## Nb3Au2 in I4/mmm, La substituting for Nb (next to 5 Au and 9 Nb), 1 in 15
r2SCAN+SOC results
density of states N(E) averaged over approximately EF ± 0.4 eV: 0.671 states/eV per atom

## HfNi2Si2 in I4/mmm
HISS results
density of states N(E) averaged over approximately EF ± 0.4 eV: 0.313 states/eV per atom

## orthorhombic W3RhB3 in Cmcm, #63, neutral tungsten antisite on the rhodium site (W_Rh), cell size N_atoms = 42
r²SCAN results
density of states N(E) averaged over approximately EF ± 0.4 eV: 0.370 states/eV per atom

## tetragonal NbPt5Pd2 in I4/mmm, #139
GGA-PBEsol results
density of states N(E) averaged over approximately EF ± 0.4 eV: 0.867 states/eV per atom